Calculated properties

We ran r2SCAN+rVV10 on a surface Ti atom (bonded to 7 Si, and to N of the adsorbate; 0.2 Å above the adsorbate-free surface's top heavy atom) beside intact adsorbed ZrCp(NMe2)3 on bare C54-TiSi2(001) (coverage 0.64 per nm²) (remark: the thin slab distorts; the surface is metastable, as it has a lower form; at best metastable, as a reacted form is lower) and found that its d$_{min}$(Ti–Si) is 2.60 Å, its longest Ti–Si bond length is 2.92 Å and its length of the Ti-N bond to the adsorbed species is 2.21 Å.